Calculations on titanium atom replacing iridium at the Σ3 [1-10](111) symmetric tilt grain boundary in IrAl of CsCl type (substitutional at the most open Ir site, one solute per 0.62 nm²) with DFT-r2SCAN (remark: not checked against measurements) yield an energy of the segregated solute minus that of the solute on a substitutional site in bulk IrAl of -0.44 eV.